With DFT-HSE06, we obtain for RbSmSe2 (space group R-3m) (remark: 4f levels left out) a theoretical E_gap of 2.64 eV.
Calculations on Ba3MgTe2F4 (space group I-4m2) with r2SCAN with independent particles and HSE06's gap, where absorption reaches 1 per μm (remark: 0.74 eV above the gap) yield an E(α = 1 μm⁻¹) of 3.96 eV.